Computed values

the Pt-Ni-Ga-Al compound PtNi2GaAl2 [Cmmm, orthorhombic] was studied in PET-OMat-S (machine-learned potential), where its heat of formation equals -0.60 eV atom⁻¹. ordered Sn0.75Ge0.25O [C2/m, monoclinic] was studied in rev-vdW-DF2, where its heat of formation equals -1.33 eV atom⁻¹. the Ti-W-Ru compound TiWRu2 [P4/mmm, tetragonal] was studied in revPBE (remark: doubtful: it includes the strain energy of another functional's geometry), where its heat of formation equals -0.24 eV atom⁻¹. WK2F4Cl2 [P4/mmm, tetragonal] was studied in DFT (LDA) (remark: doubtful: it includes the strain energy of another functional's geometry), where its heat of formation equals -1.92 eV atom⁻¹. lithium strontium tantalum selenide (Li2SrTa2Se7) [I4/mmm, tetragonal] was studied in DFT-PBE, where its heat of formation equals -0.89 eV atom⁻¹. Within DFT-PBE, silver antimonide (Ag3Sb) [Pm-3m, cubic] is found to have a heat of formation of 0.03 eV atom⁻¹. As measured, Ag3Sb (phase not stated) has a formation enthalpy of -23 kJ/mol (298 K). Al2GaBN4 [Aem2, orthorhombic] was studied in PBE+D3(BJ) (remark: doubtful: it includes the strain energy of another functional's geometry), where its heat of formation equals -0.98 eV atom⁻¹. Within WC, RbCsGeF6 [P3m1] (remark: doubtful: it includes the strain energy of another functional's geometry) is found to have a heat of formation of -2.76 eV atom⁻¹.